Calculated properties

1. Ca2BiNbO6 in P4/mmm: DFT-r2SCAN (remark: doubtful) mean density of states in a window of roughly ±0.2 eV centred on E$_F$ 0.139 states/eV per atom
2. Co-Ni-Zn-Sn compound CoNiZnSn in P4mm, (001) in-plane biaxial strain of -1.2%: DFT-PBEsol mean density of states in a window of roughly ±0.2 eV centred on E$_F$ 0.555 states/eV per atom, near-E$_F$ spin polarization 0.09 %, largest atomic spin magnetic moment 0.675 μ_B
3. BC$_2$O in Pmm2: DFT-PBE mean density of states in a window of roughly ±0.2 eV centred on E$_F$ 0.161 states/eV per atom, mean carrier speed at the Fermi energy 6.345 10⁵ m/s
4. Ta-W-Ru compound TaWRu$_2$ in Pmmm, pressurized to 20 GPa: revPBE mean density of states in a window of roughly ±0.2 eV centred on E$_F$ 0.960 states/eV per atom, mean carrier speed at the Fermi energy 4.627 10⁵ m/s
5. tantalum tungsten carbide (TaWC$_2$) in Pmm2, +2% equibiaxial strain in (001), other strain components zero: DFT-r2SCAN mean density of states in a window of roughly ±0.2 eV centred on E$_F$ 0.626 states/eV per atom, mean carrier speed at the Fermi energy 3.651 10⁵ m/s, ΔE vs. the undeformed cell 22.72 meV per atom, ⟨σ$_∥$⟩ (tension positive) 16.04 GPa
6. zirconium nickel silicide (ZrNiSi$_4$) in R$\bar{3}$m: DFT-PBE mean density of states in a window of roughly ±0.2 eV centred on E$_F$ 0.273 states/eV per atom
7. NiTa2 in Fm-3m: DFT-PBE mean density of states in a window of roughly ±0.2 eV centred on E$_F$ 1.179 states/eV per atom
8. copper gallium sulfide (CuGaS$_2$) in Pmn2$_1$: AM05 mean density of states in a window of roughly ±0.2 eV centred on E$_F$ 0.034 states/eV per atom
9. Ca-Ga compound CaGa$_4$ in I4/mmm, fixed NaGa$_4$ cell: DFT-PBE mean density of states in a window of roughly ±0.2 eV centred on E$_F$ 0.328 states/eV per atom, orientationally averaged unscreened plasma frequency 5.627 eV, intraband plasma energy for polarisation parallel to the basal plane 6.264 eV, intraband plasma frequency ω$_p$ (E ∥ c) 4.062 eV, directionally averaged resistivity–mean free path product 14.76 10⁻¹⁶ Ω m², ρ$_{0λ}$ within the basal plane 12.58 10⁻¹⁶ Ω m²
10. ZrMoN2 in P4/mmm: DFT-r2SCAN mean density of states in a window of roughly ±0.2 eV centred on E$_F$ 0.611 states/eV per atom, mean carrier speed at the Fermi energy 5.258 10⁵ m/s
11. W-Mo compound WMo$_2$ in Fmmm: AM05 mean density of states in a window of roughly ±0.2 eV centred on E$_F$ 0.532 states/eV per atom, mean carrier speed at the Fermi energy 7.822 10⁵ m/s
12. niobium titanium silicide (NbTi$_3$Si$_4$) in Pmmm, (100) in-plane biaxial strain of +1.5%: PW91 mean density of states in a window of roughly ±0.2 eV centred on E$_F$ 0.635 states/eV per atom, ΔE vs. the undeformed cell 3.800 meV per atom, ⟨σ$_∥$⟩ (tension positive) 2.936 GPa
13. HfZrN2 in P4/mmm: AM05 mean density of states in a window of roughly ±0.2 eV centred on E$_F$ 0.298 states/eV per atom, mean carrier speed at the Fermi energy 10.48 10⁵ m/s
14. TaVN2 in P-6m2: DFT (LDA) mean density of states in a window of roughly ±0.2 eV centred on E$_F$ 0.111 states/eV per atom
15. cobalt lead antimonide (Co$_6$PbSb) in P4/mmm: DFT-PBEsol mean density of states in a window of roughly ±0.2 eV centred on E$_F$ 1.647 states/eV per atom, near-E$_F$ spin polarization -79.00 %, largest atomic spin magnetic moment 1.087 μ_B
16. zirconium palladium silicide (ZrPdSi$_2$) in P4/mmm: DFT-PBE mean density of states in a window of roughly ±0.2 eV centred on E$_F$ 0.466 states/eV per atom, mean carrier speed at the Fermi energy 5.311 10⁵ m/s
17. InB$_3$N$_2$P$_2$ in P3m1: DFT (LDA) mean density of states in a window of roughly ±0.2 eV centred on E$_F$ 0.219 states/eV per atom
18. hafnium germanide (Hf$_2$Ge) in I4/mcm: optB88-vdW mean density of states in a window of roughly ±0.2 eV centred on E$_F$ 0.398 states/eV per atom
19. CuSbF$_4$ in Cmmm, pressurized to 4 GPa: PW91 (remark: doubtful) mean density of states in a window of roughly ±0.2 eV centred on E$_F$ 0.479 states/eV per atom
20. ordered HgS$_{0.5}$Te$_{0.5}$ in P4/mmm: DFT-PBEsol mean density of states in a window of roughly ±0.2 eV centred on E$_F$ 0.505 states/eV per atom, mean carrier speed at the Fermi energy 6.473 10⁵ m/s
21. Co-Cu-Sn compound CoCuSn$_2$ in Pnnm: DFT-PBE mean density of states in a window of roughly ±0.2 eV centred on E$_F$ 0.598 states/eV per atom
22. palladium platinum nickel silicide (Pd$_3$PtNiSi$_5$) in P4mm, fixed Co$_3$PtNiSi$_5$ cell: DFT-PBEsol mean density of states in a window of roughly ±0.2 eV centred on E$_F$ 0.289 states/eV per atom
23. rhenium molybdenum oxide (ReMoO$_6$) in Pmm2, -4.5% uniaxial deformation along [010], cell otherwise fixed: DFT-PBEsol mean density of states in a window of roughly ±0.2 eV centred on E$_F$ 0.153 states/eV per atom, uniaxial stress (+ tensile, − compressive) -23.91 GPa
24. In$_2$PI in R$\bar{3}$m, pressurized to 4.5 GPa: revPBE+D3(BJ) mean density of states in a window of roughly ±0.2 eV centred on E$_F$ 0.442 states/eV per atom, mean carrier speed at the Fermi energy 7.023 10⁵ m/s